compound; case; method; remark; E_des (both gaseous products together) [eV]
hydroxylated (1-102) surface of α-Al2O3, with terminal and bridging OH at 4.1 and 4.1 nm⁻² respectively; etch step *Al + *OH + HF(g) + NH3(g) → *Al-F + H2O(g) + NH3(g) (HF turning OH into H2O, with NH3 as the proton's relay), 1.22 nm² surface cell; HSE06-D3(BJ)//r2SCAN+rVV10; "not checked against measurements; a better way to the gas may need less"; 2.64
α-cristobalite SiO2(101) with 4.9 single silanols per nm²; etch step (*NH)Si(CH3)3 + HF(g) + H2O(g) → *NH2 + H2O(g) + SiF(CH3)3(g) (HF breaking the last Si-N back bond, with H2O as the proton's relay), 1.63 nm² cell; HSE06-D3(BJ)//r2SCAN+rVV10; "not checked against measurements; a better way to the gas may need less"; 1.21